Simulation summary

| Crystal | System | Functional | Remark | Quadrupole coupling C_Q of ¹⁷O [MHz] |
|---|---|---|---|---|
| amorphous InGaZnO4 (cooled at 270 K/ps) | O atom (bonded to 3 In and 1 Ga; 2.83 Å from the defect) at an O vacancy (charge 0; the missing O was bonded to 2 In and 1 Ga; nearest metals Ga at 1.6 Å, In at 1.7 Å, In at 2.5 Å, In at 3.5 Å and In at 3.5 Å) | HSE06 on r2SCAN geometries | such values missed their lab check; a learned potential made the glass | -3.08 |